zinc-blende ZnO, uniaxial ε_[110] = -2.4%, ε_⊥ = 0
functional: optB86b-vdW
strain energy: 4.827 meV per atom
σ (uniaxial, tension positive): -5.056 GPa

gallium(III) antimonide-I, [110]–[001] shear strain: +2.25%
functional: MACE-MPA-0 (machine-learned potential)
strain energy: 1.692 meV per atom
shearing stress: 0.807 GPa

full-Heusler Ba2AuSb, (001)-plane biaxial strain: +4.5%
functional: rSCAN
strain energy: 32.81 meV per atom
half-trace of the in-plane stress tensor (compression negative): 3.134 GPa

rock-salt gallium mononitride, +2% [001] uniaxial strain
functional: GGA-PBEsol
strain energy: 2.636 meV per atom
σ (uniaxial, tension positive): 4.453 GPa

ZnIn2SnO6 (#146), -1.2% [0001] uniaxial strain
functional: r²SCAN
strain energy: 0.933 meV per atom
σ (uniaxial, tension positive): -2.066 GPa

ordered AlP0.6As0.4 (#160), (0001)-plane biaxial strain: -1.2%
functional: r2SCAN-L
strain energy: 3.894 meV per atom
half-trace of the in-plane stress tensor (compression negative): -2.344 GPa

ZrNi4Ag (#216), (001)-plane biaxial strain: +2.4%
functional: PET-OMAD-S (machine-learned potential)
strain energy: 12.53 meV per atom
half-trace of the in-plane stress tensor (compression negative): 6.299 GPa

LaHg3Al (I4mm), +1% biaxial strain in the (001) plane, other dimensions held
functional: SevenNet-l3i5 (machine-learned potential)
strain energy: 1.893 meV per atom
half-trace of the in-plane stress tensor (compression negative): 1.177 GPa

ordered Cd0.75Zn0.25O (#6), [001]–[010] shear strain: +3.6%
functional: r²SCAN
strain energy: 1.118 meV per atom
shearing stress: 0.665 GPa

Ca2VAsO7 (#8), uniaxial ε_[100] = +1%, ε_⊥ = 0
functional: r²SCAN
strain energy: 0.693 meV per atom
σ (uniaxial, tension positive): 1.519 GPa

KGeO6I (#149), +2.4% [1-100] uniaxial strain
functional: r²SCAN
strain energy: 4.063 meV per atom
σ (uniaxial, tension positive): 3.712 GPa

Ga3AlN3Sb (Cm), -2.4% biaxial strain in the (001) plane
functional: HSE
strain energy: 9.789 meV per atom
half-trace of the in-plane stress tensor (compression negative): -4.605 GPa

trigonal GST147, uniaxial ε_[1-100] = +2.4%, ε_⊥ = 0
functional: rVV10
strain energy: 4.305 meV per atom
σ (uniaxial, tension positive): 1.692 GPa

beta-disodium disulfide, (0001)-plane biaxial strain: +1%
functional: LDA
strain energy: 0.756 meV per atom
half-trace of the in-plane stress tensor (compression negative): 0.831 GPa

RbHgScF6 (#149), uniaxial ε_[11-20] = +2.4%, ε_⊥ = 0
functional: r²SCAN
strain energy: 2.065 meV per atom
σ (uniaxial, tension positive): 1.433 GPa

stannite CZGeSe (#121), -1.2% [100] uniaxial strain
functional: LDA
strain energy: 0.491 meV per atom
σ (uniaxial, tension positive): -0.621 GPa

CdHgSTe (#160), ε_biax = -3.6% in the (10-10) plane, all other strains zero
functional: HSE
strain energy: 28.68 meV per atom
half-trace of the in-plane stress tensor (compression negative): -4.513 GPa

BeHg3TeS3 (R3m), -2.4% uniaxial strain along [1-100]
functional: mBEEF
strain energy: 2.283 meV per atom
σ (uniaxial, tension positive): -1.098 GPa

thortveitite-type indium pyrosilicate, -2.4% [010] uniaxial strain
functional: optB86b-vdW
strain energy: 2.847 meV per atom
σ (uniaxial, tension positive): -2.978 GPa

spinel trisilicon tetranitride, [001]–[110] shear strain: +1.8%
functional: GFN1-xTB (tight binding)
strain energy: 1.877 meV per atom
shearing stress: 3.703 GPa

CaZr2TeO8 (#65), ε_biax = +3% in the (001) plane, all other strains zero
functional: r2SCAN+rVV10
strain energy: 27.06 meV per atom
half-trace of the in-plane stress tensor (compression negative): 10.57 GPa

hawleyite (cadmium monosulfide), +1% [001] uniaxial strain
functional: PET-OMAD-S (machine-learned potential)
strain energy: 0.229 meV per atom
σ (uniaxial, tension positive): 0.287 GPa

B-V2O5 (C2/c), +4.5% shear strain between [001] and [010]
functional: N12
strain energy: 2.221 meV per atom
shearing stress: 1.546 GPa

BC8 elemental silicon, (001)-plane biaxial strain: -0.8%
functional: PET-MAD-S 1.6 (machine-learned potential)
strain energy: 1.379 meV per atom
half-trace of the in-plane stress tensor (compression negative): -1.544 GPa

C54 RuAl2, uniaxial ε_[010] = +1.5%, ε_⊥ = 0
functional: MACE-MPA-0 (machine-learned potential)
strain energy: 3.027 meV per atom
σ (uniaxial, tension positive): 4.591 GPa

AgMnO2 (#12), (100)-plane biaxial strain: +2%
functional: PET-OMat-S (machine-learned potential)
remark: not the ground state
strain energy: 6.644 meV per atom
half-trace of the in-plane stress tensor (compression negative): 4.199 GPa

Zn5S3SeTe (#160), ε_biax = +3% in the (10-10) plane, all other strains zero
functional: PET-OMat-S (machine-learned potential)
strain energy: 16.52 meV per atom
half-trace of the in-plane stress tensor (compression negative): 3.640 GPa

Cs2CoS2F (#164), +0.75% [0001] uniaxial strain
functional: LDA
strain energy: 0.354 meV per atom
σ (uniaxial, tension positive): 0.739 GPa

Ge2Si (#156), (0001)-plane biaxial strain: -1.5%
functional: Tersoff (force field)
strain energy: 6.134 meV per atom
half-trace of the in-plane stress tensor (compression negative): -3.079 GPa

Ga3Al2BAs6 (#156), (0001)-plane biaxial strain: +0.8%
functional: MS2
strain energy: 1.430 meV per atom
half-trace of the in-plane stress tensor (compression negative): 1.368 GPa

InGaAl2P4 (#38), (001)-plane biaxial strain: +1%
functional: GFN1-xTB (tight binding)
strain energy: 1.344 meV per atom
half-trace of the in-plane stress tensor (compression negative): 0.934 GPa

Sr6ZrO8 (#225), uniaxial ε_[111] = +4.5%, ε_⊥ = 0
functional: vdW-DF3-opt2
strain energy: 16.92 meV per atom
σ (uniaxial, tension positive): 6.990 GPa